When a Zn atom (bonded to 4 O; 3.81 Å from the defect) at an O vacancy holding one H (charge -1; as H on metal; the missing O was bonded to 1 In, 1 Ga and 1 Zn; nearest metals In at 1.5 Å, Ga at 1.6 Å, Ga at 2.6 Å, Ga at 3.5 Å and Ga at 3.6 Å) in a-InGaZnO4 is calculated with LAK on r2SCAN geometries (remark: such values missed their lab check; a learned potential made the glass; the structure isn't a minimum in HSE06; metals trap two of the electrons, and in HSE06 such forms are almost never as stable as charge +1), the quadrupole coupling C_Q of ⁶⁷Zn is -28.0 MHz.